Computed values

Q: What does PBE0-D3(BJ)//ωB97X-D3(BJ) give for ion-pair production in the gas phase (e + SeBr(NH₂) → SeBr⁺ + NH₂⁻ + e) (remark: not checked against measurements)?
A: The thermochemical threshold energy at 0 K is 11.03 eV.

Task: estimate the r2SCAN-D4//ωB97X-D3(BJ) result for the gas-phase DEA reaction ReBr₄ + e⁻ → ReBr₃ + Br⁻ (remark: not checked against measurements).
Answer: thermochemical threshold energy at 0 K -0.39 eV

Q: What does CCSD(T)//ωB97X-D3(BJ) give for the gas-phase dissociative electron attachment e⁻ + YFCl2 → YCl2⁻ + F (remark: not checked against measurements)?
A: The thermochemical threshold energy at 0 K is 5.19 eV.

Q: What does B2GP-PLYP-D3(BJ)//ωB97X-D3(BJ) give for gas-phase OH⁺ formation via e⁻ + SiO(OH)₂ → SiO(OH) + OH⁺ + 2e⁻ (remark: not checked against measurements)?
A: The thermochemical threshold energy at 0 K is 18.28 eV.

Q: What does ωB97M-V//ωB97X-D3(BJ) give for the gas-phase ion-pair formation e⁻ + GaMe2(acac) → GaMe2⁺ + acac⁻ + e⁻ (acac: acetylacetonato) (remark: not checked against measurements)?
A: The thermochemical threshold energy at 0 K is 7.84 eV.

Q: What does r2SCAN-D4//ωB97X-D3(BJ) give for the gas-phase dissociative electron attachment e⁻ + MgCp(SH) → MgCp⁻ + SH (remark: not checked against measurements)?
A: The thermochemical threshold energy at 0 K is 2.80 eV.

Q: What does r2SCAN-D4//ωB97X-D3(BJ) give for gas-phase NH₂⁺ formation via e⁻ + HfF(NH₂) → HfF + NH₂⁺ + 2e⁻ (remark: not checked against measurements; the spin-orbit correction may lower a closed shell slightly too much)?
A: The thermochemical threshold energy at 0 K is 15.46 eV.

Q: What does PBE0-D3(BJ)//ωB97X-D3(BJ) give for Cl⁻ formation from gaseous V(CF₃)Cl₃ by electron-induced ion-pair dissociation, leaving a rearranged V(CF₃)Cl₂⁺ fragment (remark: not checked against measurements)?
A: The thermochemical threshold energy at 0 K is 7.80 eV.

Task: estimate the r2SCAN-D4//ωB97X-D3(BJ) result for the gas-phase dissociative electron attachment e⁻ + GaCl2(OH2) → GaCl(OH2) + Cl⁻ (remark: not checked against measurements).
Answer: thermochemical threshold energy at 0 K -1.02 eV

Q: What does ωB97M-V//ωB97X-D3(BJ) give for the gas-phase dissociative ionization e⁻ + InMe2(dmae) → InMe(dmae) + CH3⁺ + 2 e⁻ (dmae: 2-dimethylaminoethoxo) (remark: not checked against measurements)?
A: The thermochemical threshold energy at 0 K is 12.55 eV.

Task: estimate the PBE0-D3(BJ)//ωB97X-D3(BJ) result for the gas-phase dissociative ionization e⁻ + Rh(C5Me5)(CO)2 → Rh(C5Me5)(CO)⁺ + CO + 2 e⁻ (remark: not checked against measurements).
Answer: thermochemical threshold energy at 0 K 8.32 eV

Q: What does r2SCAN-D4//ωB97X-D3(BJ) give for the gas-phase DEA reaction MoSCl₂ + e⁻ → MoSCl + Cl⁻ (remark: not checked against measurements)?
A: The thermochemical threshold energy at 0 K is 0.65 eV.